Calculated properties

formula  space group  theory  remark  highest zone-center phonon [cm⁻¹]
WNbC  P-3m1  DFT (PBEsol)  without LO-TO splitting  668